First-principles data

PBEsol on rescaled r2SCAN geometries predicts that a free-standing 0.43 nm diameter [100] nanowire of TaN [Fm-3m] (6 atoms per repeat, as Ta3N3, 300 K, current along the wire) (remark: not checked against measurements) has a ballistic conductance (Fermi level shifted by -0.2 eV) of 2.98 G₀, a ballistic conductance (Fermi level shifted by -0.1 eV) of 2.98 G₀, a ballistic conductance (Fermi level shifted by +0.1 eV) of 2.02 G₀ and a ballistic conductance (Fermi level shifted by +0.2 eV) of 2.00 G₀.
PBEsol on rescaled r2SCAN geometries gives a freestanding NW (wire axis ∥ [100], D = 1.32 nm) of intermetallic ScAl [Pm-3m] (24 atoms per repeat, as Al12Sc12, 300 K, current along the wire) (remark: not checked against measurements) a ballistic conductance (Fermi level shifted by -0.2 eV) of 8.41 G₀, a ballistic conductance (Fermi level shifted by -0.1 eV) of 8.75 G₀, a ballistic conductance (Fermi level shifted by +0.1 eV) of 8.31 G₀ and a ballistic conductance (Fermi level shifted by +0.2 eV) of 6.86 G₀.
PBEsol on rescaled r2SCAN geometries gives a freestanding NW (wire axis ∥ [2-1-10], D = 0.76 nm) of intermetallic Pt2Al3 [P-3m1] (12 atoms per repeat, as Al7Pt5, 300 K, current along the wire) (remark: not checked against measurements) a ballistic conductance (Fermi level shifted by -0.2 eV) of 3.51 G₀, a ballistic conductance (Fermi level shifted by -0.1 eV) of 2.49 G₀, a ballistic conductance (Fermi level shifted by +0.1 eV) of 4.43 G₀ and a ballistic conductance (Fermi level shifted by +0.2 eV) of 3.59 G₀.
RPBE on rescaled r2SCAN geometries predicts that a free-standing 1.08 nm diameter [2-1-10] nanowire of Ni2Al3 [P-3m1] (27 atoms per repeat, as Al16Ni11, 300 K, current along the wire) (remark: not checked against measurements) has a ballistic conductance of 6.18 G₀, a ballistic conductance per cross-sectional area of 0.509 ×10¹⁵ S/m², a ratio to the bulk's ballistic conductance per area of 0.883 and a ratio to the bulk's conductivity (at the same constant relaxation time) of 0.493.